Computed values

| formula | symmetry | case | functional | remark | result |
|---|---|---|---|---|---|
| amorphous SrTiO3 | - | reaction Ti-O + H2O → Ti-OH + H-O of one molecule with one Ti-O bond, at one 1.83 Å bond picked as typical, with the attacked Ti bonded to 5 O, and the leaving O to 2 Ti and 2 Sr at angles of 90°, 94° and 129° to the bond | rev-vdW-DF2 on r2SCAN+rVV10 geometries | barely checked against measurements; a learned potential made the glass; other bonds change too; probably about 0.2 eV too low, to judge by coupled cluster on molecules; the search is unsure in glasses with a metal; the attacked bond doesn't fully break | E_TS (vs. free gas + empty glass) 0.90 eV |
| MoO2Br2 adsorbed on the Si-terminated (10-11) surface of hexagonal MoSi2 | - | - | r2SCAN+rVV10//rev-vdW-DF2 | the same calculation in rev-vdW-DF2 missed its lab check | energy of adsorption (negative = exothermic) -3.88 eV; formation energy taking Mo(s), HBr(g), H2O(g) and H2(g) as the reference states -4.34 eV |
| unimolecular decomposition of the isolated WF(OH) cation to WF + OH⁺ | - | - | ωB97M-V//ωB97X-D3(BJ) | not checked against measurements | ΔE_diss(0 K) 10.70 eV |
| amorphous In-Ga-Zn oxide (In:Ga:Zn = 1:1:2) | - | Ga atom (bonded to 4 O; 3.87 Å from the defect) at an O vacancy (charge +2; the missing O was bonded to 1 In, 1 Ga and 2 Zn; nearest metals Zn at 2.4 Å, In at 2.5 Å, Zn at 2.7 Å, Zn at 2.9 Å and Ga at 3.0 Å) | r²SCAN | not checked against measurements; a learned potential made the glass; includes a lasting rearrangement of the glass; without the cell's charged background, about 0.2 eV higher per unit of positive charge; with the core hole its sign may differ | Ga 1s binding energy shift without final-state effects, relative to the Ga average in the defect-free film 0.03 eV; Ga 1s binding energy shift without final-state effects, relative to the same atom in the absence of the defect -0.07 eV |
| unsupported 5-cation-layer (111) slab cleaved from ferroelectric o-HfO2 (Pca21) | - | polar axis c, at +1.5% biaxial strain, with 1 × (OH⁻ added on the positive face and H⁺ added on the negative face) per 46 Å² cell | r2SCAN+rVV10 | not checked against measurements | cation interlayer relaxation Δd_1,2 vs. bulk (counted from the P+ surface) -0.6 %; cation interlayer relaxation Δd_2,3 vs. bulk (counted from the P+ surface) -0.2 %; cation interlayer relaxation Δd_3,4 vs. bulk (counted from the P+ surface) 0.1 %; cation interlayer relaxation Δd_4,5 vs. bulk (counted from the P+ surface) -0.5 % |
| thermal atomic layer deposition of TaSi2 from sequential pulses of Ta((CH3)3CN)(N(CH3)2)3 and SiH3Cl on the Si-terminated TaSi2(10-12) surface | - | doses: 10 Pa for 2 s then 100 Pa for 10 s, with 5 s purges | a mean-field microkinetic model on optB88-vdW//rev-vdW-DF2 (worse than guessing on published processes) | this model missed its lab check; growth from the precursor alone may be false; the model has no sink for the precursor's carbon, so any that stays limits growth; some by-products' volatility is assumed; saturation is unsure, as dense layers rebuild the surface; no growth of TaSi2, with solid SiC favoured; that may be false, as this functional puts deposition too far uphill | net number of Si atoms deposited per unit area per cycle at 200 °C 0.00 atoms/nm²; net number of Ta atoms deposited per unit area per cycle at 200 °C 0.00 atoms/nm² |
| tungsten disilicide (WSi2) | I4/mmm, no. 139 | O atoms dispersed at random in the lattice interstices, 12.2 per 100 lattice sites | r2SCAN on PBEsol geometries | - | N(E_F) 0.14 states/(eV atom) |
| near-interface oxygen vacancy in a-HfO2/a-In2O3 | - | 6.5 Å into the amorphous In2O3 from interface 1 | r²SCAN | one site in one model; one charge is only metastable; the glass itself may hold the carrier; a lower structure may be missing; the same calculation in HSE06 missed its lab check | ε(+2/+1) − E_VBM, a-In2O3 1.67 eV; ε(+2/0) − E_VBM, a-In2O3 1.66 eV |
| dangling bond on a silicon atom with two Si and one O nearest neighbors, in the vicinity of the interface of the Si(001)/SiO2/HfO2 stack | - | 0.6 Å into the Si from interface 1, the upper (001) face of Si against SiO2, total charge 0, reaction: Si-F + H2O → Si-OH + HF | RPBE + transition-state theory with a kT/h prefactor | one path at one site in one model; not checked against measurements | base-10 logarithm of the zero-point-corrected forward rate in s⁻¹ at 125 °C 0.4; base-10 logarithm of the zero-point-corrected forward rate in s⁻¹ at 400 °C 5.7; base-10 logarithm of the reverse rate constant (s⁻¹) including zero-point energy at 125 °C -23.4; base-10 logarithm of the reverse rate constant (s⁻¹) including zero-point energy at 400 °C -8.4 |
| adlayer of iPr-dad on Ni/Si-terminated NiSi(111) | - | 1.54 nm² cell, iPr-dad: 1,4-diisopropyl-1,4-diazabutadiene | optB88-vdW//rev-vdW-DF2 | not checked against measurements | integral adsorption energy per adsorbate at 0.6 nm⁻² (negative if bound) -3.31 eV; integral adsorption energy per adsorbate at 1.3 nm⁻² (negative if bound) -3.22 eV; integral adsorption energy per adsorbate at 1.9 nm⁻² (negative if bound) -2.78 eV; integral adsorption energy per adsorbate at 2.6 nm⁻² (negative if bound) -2.13 eV |
| (111) face of bare silver | - | ordered monolayer of the thiol C6H6S (R-SH → RS* + ½ H2, R = phenyl), 3.97 molecules per nm², 2 per cell | rev-vdW-DF2 | this kind of calculation missed its lab check; without the metal adatoms that real thiolates bind; such changes were mostly too negative | work function change upon coating -0.56 eV |
| ruthenium metal (Ru) | P63/mmc, no. 194 | copper impurity atom on the (0001) facet, unreconstructed, with the A step (close-packed, with a square microfacet), on the vicinal (01-19) surface with terraces 10.5 Å wide on average, between A and B steps in turn, one Cu per 8.1 Å of step | r2SCAN+rVV10 on rescaled PBEsol geometries | not checked against measurements | step binding energy (most stable step site vs. most stable terrace site, positive if the step is favored) 0.37 eV; ΔE_step per unit step length (Cu, terrace → step) -46 meV/Å; log₁₀(θ_step/θ_terrace) for the most favorable step and terrace sites in the dilute Boltzmann limit at 25 °C 6.3; log₁₀(θ_step/θ_terrace) for the most favorable step and terrace sites in the dilute Boltzmann limit at 200 °C 4.0; log₁₀(θ_step/θ_terrace) for the most favorable step and terrace sites in the dilute Boltzmann limit at 400 °C 2.8 |